Simulation summary

| formula | symmetry | case | functional | remark | result |
|---|---|---|---|---|---|
| trigonal Te | P3_121 | Ta_{i} defect | DD-RSH-CAM | - | distance from the Ta atom to its nearest neighbour, Te (charge +3) 2.64 Å; distance from the Ta atom to its nearest neighbour, Te (charge +2) 2.64 Å; distance from the Ta atom to its nearest neighbour, Te (charge +1) 2.59 Å; distance from the Ta atom to its nearest neighbour, Te (charge 0) 2.64 Å; distance from the Ta atom to its nearest neighbour, Te (charge -1) 2.61 Å |
| monoclinic As2Te3 | - | Ta_{As} defect, 4i Wyckoff site, 6 Te neighbours, mean distance 2.87 Å | DD-RSH-CAM | this charge state isn't settled | distance from the Ta atom to its nearest neighbour, Te (charge +2) 2.63 Å; displacement of the Ta atom from the lattice site (charge +2) 0.06 Å; distance from the Ta atom to its nearest neighbour, As (charge 0) 2.70 Å; displacement of the Ta atom from the lattice site (charge 0) 0.58 Å; distance from the Ta atom to its nearest neighbour, As (charge -3) 2.59 Å; displacement of the Ta atom from the lattice site (charge -3) 0.68 Å |
| BiSbTe3 | P2/m | Ta on Bi's site, an ordered alloy | DD-RSH-CAM | - | distance from the Ta atom to its nearest neighbour, Te (charge +2) 2.77 Å; displacement of the Ta atom from the lattice site (charge +2) 0.24 Å; distance from the Ta atom to its nearest neighbour, Te (charge +1) 2.78 Å; displacement of the Ta atom from the lattice site (charge +1) 0.22 Å; distance from the Ta atom to its nearest neighbour, Te (charge 0) 2.80 Å; displacement of the Ta atom from the lattice site (charge 0) 0.20 Å |
| rhombohedral Sb2Te3 | - | Ta_{i} defect | r2SCAN+rVV10 | this charge state isn't settled | distance from the Ta atom to its nearest neighbour, Te (charge +1) 2.55 Å |